{"compound": "interstitial phosphorus just below the aluminum-terminated (110) surface of Al3Ti", "system": "1.4 P atoms/nm², lowest-energy site 2.15–5 Å below the surface", "method": "rev-vdW-DF2", "remark": "metastable, as a structure with a displaced host atom lies over 1 eV lower", "height of P above the clean surface's top atoms [Å]": -3.91, "distance from P to the nearest Al [Å]": 2.28, "distance from P to the nearest Ti [Å]": 2.72, "Bader charge of P [e]": -2.81}